First-principles data

1. surface-hydroxylated m-ZrO2(-111) (4.5 OH_br/nm²), surface Zr atom (bonded to 6 O, and to Cl of the adsorbate; 1.7 Å below the adsorbate-free surface's top heavy atom; one of 2 alike) beside intact adsorbed Si(nPr)Cl3, adsorbed at an areal density of 0.75/nm²: r2SCAN on r2SCAN+rVV10 geometries (remark: partly dissociated, with a bond stretched by over 18%; at best metastable, as a reacted form is lower; a bond of the surface opens) Bader charge of Zr (ground state) 2.62 e, Bader charge of Zr (with the core hole, counting its charge) 2.66 e
2. monoclinic ZrO2(010) between TiN(001) electrodes with 5.5 more O per nm², Zr atom (bonded to 6 O at 2.04 to 2.21 Å; bonded to the added O; 3.1 Å into the monoclinic ZrO2(010) from the electrode's outer plane) at interstitial O (4.3 Å into the monoclinic ZrO2(010) from the electrode's outer plane) in a stack: DFT (r2SCAN) (remark: one small model of the interface; includes a wider rearrangement of the stack) Bader charge of Zr (ground state) 2.67 e, gain of electrons on the atom with a core hole (in the bands within about 1 eV of the Fermi level) 0.53